Calculated properties

We ran HSE06-D3(BJ)//r2SCAN+rVV10 on the reaction O-WF5* + H2Se → O-WF4(SeH)* + HF (co-reactant's ligand exchange; following O-H* + WF6 → O-WF5* + HF; the grafted W is bonded to one O of the surface) on α-cristobalite SiO2(101) with a single-silanol density of 4.9 nm⁻² (1.63 nm² surface cell) (remark: not checked against measurements) and found that its adsorption energy E_ads of the reactant (negative = exothermic) is -0.46 eV, its E_rxn (non-interacting reactants to non-interacting products) is 0.48 eV, its reaction energy at the best site found, after byproduct desorption and relative to the separated reactants is 0.31 eV, its energy change on going from infinitely separated reactants to surface-bound products, before any desorb is 0.02 eV and its energy change on desorption of the product molecule (adsorbed → gas) is 0.46 eV.
When the etch step (*C)3CH + H2O(g) → (*C)2CH(OH) + *CH (H2O breaking the C-C back bond) on H-covered diamond(111) at 1 monolayer (H : top C = 1:1) (0.88 nm² supercell) is calculated with HSE06-D3(BJ)//r2SCAN+rVV10 with a CCSD(T) cluster correction (remark: not checked against measurements), the adsorption energy E_ads before reaction (negative = exothermic) is -0.10 eV and the energy change on forming the product from the separated reactants is 5.46 eV.